PBEsol predicts that Ni2CuZn (space group Fm-3m) has a mean atomic volume of 11.1 A^3/atom.
PBEsol predicts that NaMg2AlSeS3 (space group Cm) (under biaxial strain of -1% in the (010) plane) has an effective mass of electrons of 0.25 m_0.